Task: estimate the PET-OMat-S (machine-learned potential) result for WMoN$_2$ (P6$_3$/mmc) ((0001)-plane biaxial strain: -1.5%).
Answer: energy relative to the unstrained structure 11.03 meV atom⁻¹ and avg. in-plane stress (+ = tension) -11.80 GPa

Q: What does PBEsol give for wurtzite silicon carbide ((10$\bar{1}$0)-plane biaxial strain: -1.5%)?
A: The energy relative to the unstrained structure is 8.314 meV atom⁻¹ and the avg. in-plane stress (+ = tension) is -8.697 GPa.

Q: What does PBE+D3(BJ) give for Mo$_4$S$_4$SeTe$_3$ (Cm) ((100)-plane biaxial strain: +1.6%)?
A: The energy relative to the unstrained structure is 6.603 meV atom⁻¹ and the avg. in-plane stress (+ = tension) is 3.318 GPa.

Q: What does PBEsol give for CsSnI$_2$Br perovskite (P4/mmm) (under uniaxial strain of -0.75% in the [100] direction)?
A: The energy relative to the unstrained structure is 0.409 meV atom⁻¹ and the uniaxial stress (tension positive) is -0.348 GPa.

Q: What does PET-MAD-S 1.6+D3(BJ) (machine-learned potential) give for Pb$_2$Cd$_3$S$_4$Se (Imm2) ((001)-plane biaxial strain: -0.75%)?
A: The energy relative to the unstrained structure is 0.279 meV atom⁻¹ and the avg. in-plane stress (+ = tension) is -0.207 GPa.

Task: estimate the PBE+D3(BJ) result for wurtzite indium antimonide (P6$_3$mc) ([1$\bar{1}$00], [11$\bar{2}$0] shear strain component = +2.25%).
Answer: energy relative to the unstrained structure 0.961 meV atom⁻¹ and σ$_{shear}$ 0.406 GPa

Q: What does PET-OMat-S (machine-learned potential) give for MgLa2TiO6 (P21/c) (+0.75% shear strain between [010] and [100])?
A: The energy relative to the unstrained structure is 0.154 meV atom⁻¹ and the σ$_{shear}$ is 0.545 GPa.

Q: What does LDA give for CoNiSi$_4$ (C2/m) ((001)-plane biaxial strain: +3%)?
A: The energy relative to the unstrained structure is 18.73 meV atom⁻¹ and the avg. in-plane stress (+ = tension) is 7.945 GPa.